hydroxylated (101) face of α-cristobalite (SiO2) bearing 4.9 Q³ silanols per nm², etch step (*O)3Ti(OH) + HF(g) → (*O)3TiF + H2O(g) (HF replacing OH; Ti in place of the reacting Si atom), lateral cell size: 1.63 nm² by r2SCAN+rVV10 (remark: the saddle covers only a later part of the step) => Δμ_⊥ per cell (initial surface → TS, outward positive) 0.00 e Å
Si(110), with one H on each top Si atom, etch step (*Si)(*SiH)2SiCl + HCl(g) → (*SiH)2SiCl2 + *SiH (HCl breaking the Si-Si back bond), 1.25 nm² cell by r2SCAN+rVV10 => Δμ_⊥ per cell (initial surface → TS, outward positive) -0.01 e Å, Hirshfeld charge of the reacting Cl in the TS 0.12 e, Hirshfeld charge of the reacting H in the TS 0.07 e, dipole change Δμ per cell along the outward surface normal (adsorbed-product state minus starting surface) -0.14 e Å
β-Si3N4(0001) with 6.0 F and 6.0 NH per nm², etch step (*N)2(*NH)SiF + H2O(g) → (*N)2SiF(OH)···*NH2 (H2O adding across the Si-N back bond (to *NH)), 1.50 nm² cell by r2SCAN+rVV10 => Δμ_⊥ per cell (initial surface → TS, outward positive) -0.02 e Å, dipole change Δμ per cell along the outward surface normal (adsorbed-product state minus starting surface) 0.05 e Å